First-principles data

| Crystal | Case | Method | Remark | Result |
|---|---|---|---|---|
| amorphous Ga-Zn oxide (Ga:Zn = 1:1) | O atom (bonded to 1 Ga and 3 Zn at 1.86 to 2.09 Å), defect-free, quenched sample 5 | LAK on r2SCAN geometries | such values missed their lab check; a learned potential made the glass | NQCC C_Q for ¹⁷O 3.51 MHz |
| In-Zn-O in the amorphous phase (In:Zn at. ratio 1:1) | O atom (bonded to 3 In and 1 Zn at 2.15 to 2.20 Å), defect-free, melt-quenched sample 6 | r2SCAN with semicore states | such values missed their lab check; a learned potential made the glass; the sign means little, as η is near 1 | NQCC C_Q for ¹⁷O -3.55 MHz |
| amorphous multicomponent oxide with In, Ga and Zn cations in a mole ratio of 5:1:3 | O atom (bonded to 1 In, 1 Ga and 2 Zn; 3.41 Å from the defect) at an O vacancy (charge +2; the missing O was bonded to 2 In and 2 Zn; nearest metals Zn at 1.8 Å, Zn at 2.0 Å, In at 2.4 Å, In at 2.4 Å and Ga at 3.1 Å) | LAK on r2SCAN geometries | such values missed their lab check; a learned potential made the glass; includes a lasting rearrangement of the glass | NQCC C_Q for ¹⁷O 1.66 MHz |
| amorphous In-Ga-Zn oxide (In:Ga:Zn = 2:1:3) | O atom (bonded to 2 In and 2 Zn; 2.63 Å from the defect) at an O vacancy holding two H (charge +2; as one H on metal and a hydroxyl; the missing O was bonded to 3 In and 1 Zn; nearest metals In at 2.1 Å, In at 2.1 Å, Zn at 2.5 Å, In at 2.6 Å and Zn at 3.2 Å) | LAK on r2SCAN geometries | such values missed their lab check; a learned potential made the glass | NQCC C_Q for ¹⁷O -2.41 MHz |
| In-Ga-O in the amorphous phase (In:Ga at. ratio 1:2) | O atom (bonded to 2 In and 1 Ga at 1.89 to 2.09 Å), defect-free, melt-quenched sample 5 | r2SCAN with semicore states | such values missed their lab check; a learned potential made the glass | NQCC C_Q for ¹⁷O 5.77 MHz |
| amorphous In-Ga oxide (In:Ga = 1:5) | O atom (bonded to 2 In and 2 Ga at 1.83 to 2.27 Å), defect-free, quenched sample 5 | LAK on r2SCAN geometries | such values missed their lab check; a learned potential made the glass | NQCC C_Q for ¹⁷O -2.75 MHz |
| amorphous multicomponent oxide with In, Ga and Zn cations in a mole ratio of 1:4:1 | O atom (bonded to 3 Ga and 1 Zn; 3.46 Å from the defect) at interstitial H (charge -1; as a hydroxyl; nearest metals Ga at 2.4 Å, In at 2.4 Å, Ga at 2.5 Å, Zn at 2.6 Å and Ga at 2.7 Å) | HSE06 on r2SCAN geometries | such values missed their lab check; a learned potential made the glass; metals trap two of the electrons, and in HSE06 such forms are almost never as stable as charge +1 | NQCC C_Q for ¹⁷O -3.62 MHz |
| In-Ga-O in the amorphous phase (In:Ga at. ratio 2:1) | O atom (of a hydroxyl; neighbours In at 2.17 Å (which has 6 O), In at 2.20 Å (6 O), In at 2.44 Å (6 O); H at 1.020 Å; 1.02 Å from the defect) at interstitial H (charge +1; as a hydroxyl; nearest metals In at 2.5 Å, In at 2.6 Å, In at 2.8 Å, Ga at 2.8 Å and In at 3.1 Å) | LAK on r2SCAN geometries | such values missed their lab check; a learned potential made the glass | NQCC C_Q for ¹⁷O -3.43 MHz; asymmetry parameter η of the electric field gradient tensor 0.33 |